Calculated properties

formula  system  functional  remark  result
Si(100)-(2×1), with one OH and one H on each dimer, and every OH on the same side of the row  band of the symmetric C-H stretch of CH3 bonded to C (3 modes per cell) at the reacting site after the step O-H* + Hf(NEtMe)4 → O-Hf(NEtMe)3* + HNEtMe, 1.2 nm² cell  DFT-PBEsol  the product may have lower forms  harmonic wavenumber (intensity-weighted mean) 2948 cm-1
(101)-oriented alpha-cristobalite SiO2 with 4.9 Q3 Si-OH surface sites per nm²  band of the Hf-N stretch of N bonded to two C and Hf (mixed with the rock of CH3 bonded to N; one mode per cell) at the reacting site after the step O-H* + HfCp(NMe2)3 → O-Hf(C5H5)(NMe2)2* + HNMe2, 1.6 nm² supercell  r²SCAN+rVV10  such values missed their lab check in r2SCAN+rVV10; the product may have lower forms  harmonic wavenumber 546 cm-1; harmonic wavenumber with D in place of H 484 cm-1
HfO2(-111) (monoclinic, hydroxylated, terminal OH 2.3/nm², bridging OH 2.3/nm²)  band of the O-C stretch of C bonded to Mo and O (the lower in wavenumber of 2 such; one mode per cell) at the reacting site after the step Mo(CO)6 → Mo(CO)5* + CO, 1.3 nm² supercell  rev-vdW-DF2  such values missed their lab check in r2SCAN+rVV10; the product may have lower forms  harmonic wavenumber 1839 cm-1